First-principles data

Li$_{7}$NbAs$_{4}$ in #15; DFT-HSE06; calculated E$_{g}$ (direct) 2.155 eV
MgZn4CdO6 in C2; PBE+D3; calculated E$_{g}$ (direct) 0.798 eV